an O vacancy near the interface of amorphous Y2O3 on amorphous SiO2, 3.7 Å into the amorphous Y2O3 from interface 1, at a site bonded to 3 Y / TASK (remark: one site in one model; a lower structure may be missing; the same calculation in HSE06 missed its lab check) / disproportionation energy U_eff for 2 D^q → D^(q+1) + D^(q−1), q = +1: 0.12 eV
N on O's site near the interface of amorphous Al2O3 on amorphous InGa3Zn2O8, 1.1 Å into the amorphous InGa3Zn2O8 from interface 1, at a site bonded to 2 Ga + 1 In / TASK (remark: one site in one model; includes a wider rearrangement of the stack; not converged with the cell's size; an unsure charge correction; its depth differs with its charge; the same calculation in HSE06 missed its lab check) / disproportionation energy U_eff for 2 D^q → D^(q+1) + D^(q−1), q = +4: 0.17 eV / disproportionation energy U_eff for 2 D^q → D^(q+1) + D^(q−1), q = +3: 0.62 eV